First-principles data

| formula | symmetry | system | method | result |
|---|---|---|---|---|
| In3Se | R-3m | - | r2SCAN+D3(BJ) | average DOS within approximately ±0.2 eV of the Fermi level 0.361 states/eV per atom; average vF 8.935 10⁵ m/s |
| Au6Ag5Sn | - | (010) film, about 9 Å thick ({11-20} on the underlying hexagonal axes), with Li for the outermost Ag | DFT-PBEsol | average DOS within approximately ±0.2 eV of the Fermi level 0.348 states/eV per atom |
| FePtNi2 | I-4m2, #119 | (100) surface plane, 3.6 Å thin film | DFT-HSE06 | average DOS within approximately ±0.2 eV of the Fermi level 0.218 states/eV per atom; spin polarisation in the vicinity of the Fermi level 18.29 %; largest single-site spin moment (m_max) 3.520 μB |
| RuO3 | P6322 | (11-20) surface, 9.4 Å film | HSE12 | average DOS within approximately ±0.2 eV of the Fermi level 0.169 states/eV per atom |